Calculated properties

crystal	space group	method	remark	highest zone-center phonon frequency [cm⁻¹]
HgMg4S5	I-4m2	GGA-PBEsol	without LO-TO splitting	394